formula; symmetry; case; method; result
KCu2Se2; I4/mmm; (102) surface; r²SCAN+rVV10; WF 4.18 eV
hexagonal TaN; P-62m, #189; (10-10) face; r²SCAN; surface formation energy 3.28 J m-2
monoclinic SnIn2ScNi2O8; C2/m, #12; -; r²SCAN; "density ρ 6.13 g/cc; ΔE vs. competing phases 121 meV/atom; E_coh per atom 5.03 eV per atom; Fermi-level density of states 0.17 per eV per atom"
rhombohedral HfNi3Y4O14; R-3m, #166; -; r²SCAN+U; atomic volume 11.3 Å³/atom
monoclinic InYO2F2; P21, #4; -; HSE; calculated bandgap 4.21 eV
Nb2Si3As; P4mm; spin-orbit: if heavy; r²SCAN; 300 K resistivity of 8-nm-wide square nanowires from r2SCAN, corrected for spin-orbit interaction where applicable 40.5 μΩ cm
trigonal Li6SbTe2; P-3m1, #164; -; r²SCAN+D4; E_form -0.93 eV per atom
Ti3Ni20P6; Fm-3m; -; r²SCAN; "modulus of rigidity 50 GPa; tensile modulus 140 GPa"